We ran r2SCAN-D4//ωB97X-D3(BJ) on dissociative electron attachment to gas-phase TiCl(OH) forming OH⁻ and TiCl (remark: not checked against measurements) and found that its reaction threshold energy from thermochemistry at 0 K is 3.56 eV.

When the gas-phase dissociative electron attachment e⁻ + MoCp(CO)3 → MoCp(CO)2⁻ + CO is calculated with B2GP-PLYP-D3(BJ)//ωB97X-D3(BJ) (remark: not checked against measurements), the reaction threshold energy from thermochemistry at 0 K is 0.34 eV.

When dissociative electron capture by gaseous AsOCl3 to give AsCl3⁻ and atomic oxygen is calculated with r2SCAN-D4//ωB97X-D3(BJ) (remark: not checked against measurements), the reaction threshold energy from thermochemistry at 0 K is 1.21 eV.

We ran B2GP-PLYP-D3(BJ)//ωB97X-D3(BJ) on the gas-phase dissociative ionization e⁻ + GaF3(NCMe) → GaF2(NCMe) + F⁺ + 2 e⁻ (NCMe: acetonitrile) (remark: not checked against measurements) and found that its reaction threshold energy from thermochemistry at 0 K is 23.04 eV.

We ran ωB97M-V//ωB97X-D3(BJ) on the gas-phase dissociative electron attachment e⁻ + c-C4F7 → c-C4F6⁻ + F (parent molecule: heptafluorocyclobutyl radical) (remark: not checked against measurements) and found that its reaction threshold energy from thermochemistry at 0 K is 1.69 eV.

We ran B2GP-PLYP-D3(BJ)//ωB97X-D3(BJ) on the gas-phase dissociative ionization e⁻ + Mo(iPrCp)2H2 → Mo(iPrCp)H2 + iPrCp⁺ (rearranged) + 2 e⁻ (remark: not checked against measurements) and found that its reaction threshold energy from thermochemistry at 0 K is 12.55 eV.

We ran B2GP-PLYP-D3(BJ)//ωB97X-D3(BJ) on ion-pair production in the gas phase (e + Zn(SiH3)2 → Zn(SiH3)⁺ + SiH3⁻ + e) (remark: not checked against measurements) and found that its reaction threshold energy from thermochemistry at 0 K is 8.32 eV.

We ran PBE0-D3(BJ)//ωB97X-D3(BJ) on dissociative electron capture by gaseous TaCl2Br3 to give TaClBr3⁻ and atomic chlorine (remark: not checked against measurements) and found that its reaction threshold energy from thermochemistry at 0 K is 1.57 eV.

When the gas-phase dissociative electron attachment e⁻ + ZnCl2 → ZnCl⁻ + Cl is calculated with PBE0-D3(BJ)//ωB97X-D3(BJ) (remark: not checked against measurements), the reaction threshold energy from thermochemistry at 0 K is 2.26 eV.

We ran CCSD(T)//ωB97X-D3(BJ) on the gas-phase dissociative electron attachment e⁻ + AlMeI → AlMe + I⁻ (remark: not checked against measurements) and found that its reaction threshold energy from thermochemistry at 0 K is -0.88 eV.

We ran r2SCAN-D4//ωB97X-D3(BJ) on the gas-phase dissociative ionization e⁻ + Fe(PF3) → Fe + PF3⁺ + 2 e⁻ (remark: not checked against measurements; a ground state's spin is unsure) and found that its reaction threshold energy from thermochemistry at 0 K is 11.81 eV.

When dissociative electron attachment to gas-phase CoCl2(OH2) giving CoCl(OH2)⁻ (a weakly bound complex of fragments) + Cl is calculated with B2GP-PLYP-D3(BJ)//ωB97X-D3(BJ) (remark: not checked against measurements; a ground state's spin is unsure), the reaction threshold energy from thermochemistry at 0 K is 3.20 eV.

When the gas-phase dissociative ionization e⁻ + HfCpCl3 → HfCl3 + Cp⁺ + 2 e⁻ is calculated with B2GP-PLYP-D3(BJ)//ωB97X-D3(BJ) (remark: not checked against measurements), the reaction threshold energy from thermochemistry at 0 K is 12.88 eV.

When the ion-pair process e⁻ + CH3OO → [O2]⁻ + [CH3]⁺ + e⁻ (gas phase) (parent molecule: methylperoxyl radical) is calculated with ωB97M-V//ωB97X-D3(BJ) (remark: not checked against measurements), the reaction threshold energy from thermochemistry at 0 K is 10.70 eV.

When the gas-phase dissociative electron attachment e⁻ + NbF5(AsH3) → NbF4(AsH3)⁻ (as loosely held pieces) + F is calculated with B2GP-PLYP-D3(BJ)//ωB97X-D3(BJ) (remark: not checked against measurements; a ground state's spin is unsure), the reaction threshold energy from thermochemistry at 0 K is 4.04 eV.

When the gas-phase dissociative electron attachment e⁻ + SiF3(OEt) → SiF3 + OEt⁻ is calculated with r2SCAN-D4//ωB97X-D3(BJ) (remark: not checked against measurements), the reaction threshold energy from thermochemistry at 0 K is 3.54 eV.

When the gas-phase dissociative electron attachment e⁻ + PHF → PH + F⁻ is calculated with B2GP-PLYP-D3(BJ)//ωB97X-D3(BJ) (remark: not checked against measurements), the reaction threshold energy from thermochemistry at 0 K is 1.28 eV.

When the gas-phase dissociative electron attachment e⁻ + ZrCp2Me → ZrCp2 + CH3⁻ is calculated with ωB97M-V//ωB97X-D3(BJ) (remark: not checked against measurements), the reaction threshold energy from thermochemistry at 0 K is 2.90 eV.

When the gas-phase dissociative electron attachment e⁻ + HfEtCl → HfCl + C2H5⁻ is calculated with r2SCAN-D4//ωB97X-D3(BJ) (remark: not checked against measurements; the spin-orbit correction may lower a closed shell slightly too much), the reaction threshold energy from thermochemistry at 0 K is 3.33 eV.

We ran CCSD(T)//ωB97X-D3(BJ) on the gas-phase ion-pair formation e⁻ + ZnH(SMe) → Zn(SMe)⁺ + H⁻ + e⁻ (remark: not checked against measurements) and found that its reaction threshold energy from thermochemistry at 0 K is 10.38 eV.

We ran ωB97M-V//ωB97X-D3(BJ) on the gas-phase dissociative electron attachment e⁻ + IrHF3 → IrF3⁻ + H (remark: not checked against measurements; a ground state's spin is unsure) and found that its reaction threshold energy from thermochemistry at 0 K is -0.49 eV.

When the gas-phase dissociative ionization e⁻ + IrCp(chd) → Ir(chd) + Cp⁺ + 2 e⁻ (chd: 1,3-cyclohexadiene) is calculated with PBE0-D3(BJ)//ωB97X-D3(BJ) (remark: not checked against measurements), the reaction threshold energy from thermochemistry at 0 K is 13.70 eV.

We ran r2SCAN-D4//ωB97X-D3(BJ) on the gas-phase dissociative electron attachment e⁻ + SbH2(OEt) → SbH(OEt)⁻ + H (remark: not checked against measurements) and found that its reaction threshold energy from thermochemistry at 0 K is 1.50 eV.

We ran r2SCAN-D4//ωB97X-D3(BJ) on the gas-phase ion-pair formation e⁻ + Ge(OH)(OtBu) → Ge(OtBu)⁺ + OH⁻ + e⁻ (remark: not checked against measurements) and found that its reaction threshold energy from thermochemistry at 0 K is 9.03 eV.

When the gas-phase dissociative ionization e⁻ + CF3OH → CF3O⁺ (much stretched) + H + 2 e⁻ (parent molecule: trifluoromethanol) is calculated with r2SCAN-D4//ωB97X-D3(BJ) (remark: DFT may falsely share the charge between the ion's pieces), the reaction threshold energy from thermochemistry at 0 K is 17.54 eV.

When the gas-phase dissociative ionization e⁻ + MgH(OEt) → Mg(OEt) + H⁺ + 2 e⁻ is calculated with B2GP-PLYP-D3(BJ)//ωB97X-D3(BJ) (remark: not checked against measurements), the reaction threshold energy from thermochemistry at 0 K is 16.44 eV.

We ran CCSD(T)//ωB97X-D3(BJ) on the gas-phase dissociative ionization e⁻ + SbH2(OEt) → SbH2 + OEt⁺ (rearranged) + 2 e⁻ (remark: not checked against measurements) and found that its reaction threshold energy from thermochemistry at 0 K is 9.12 eV.

We ran B2GP-PLYP-D3(BJ)//ωB97X-D3(BJ) on the gas-phase dissociative electron attachment e⁻ + CBr2I → CBr2 + I⁻ (remark: not checked against measurements) and found that its reaction threshold energy from thermochemistry at 0 K is -1.10 eV.

When the gas-phase dissociative ionization e⁻ + ZnMe(OH) → Zn(OH) + CH3⁺ + 2 e⁻ is calculated with B2GP-PLYP-D3(BJ)//ωB97X-D3(BJ) (remark: not checked against measurements), the reaction threshold energy from thermochemistry at 0 K is 12.94 eV.

We ran ωB97M-V//ωB97X-D3(BJ) on the gas-phase dissociative electron attachment e⁻ + Zn(OH)(dmap) → Zn(OH)⁻ + dmap (dmap: 1-dimethylamino-2-propoxo) (remark: not checked against measurements) and found that its reaction threshold energy from thermochemistry at 0 K is 2.67 eV.

When the gas-phase ion-pair formation e⁻ + Hf(NMe2)(OH) → Hf(OH)⁺ + NMe2⁻ + e⁻ is calculated with ωB97M-V//ωB97X-D3(BJ) (remark: not checked against measurements; spin-contaminated), the reaction threshold energy from thermochemistry at 0 K is 9.80 eV.

We ran PBE0-D3(BJ)//ωB97X-D3(BJ) on the gas-phase dissociative electron attachment e⁻ + ZnCl(OMe) → ZnCl⁻ + OCH3 (remark: not checked against measurements) and found that its reaction threshold energy from thermochemistry at 0 K is 1.19 eV.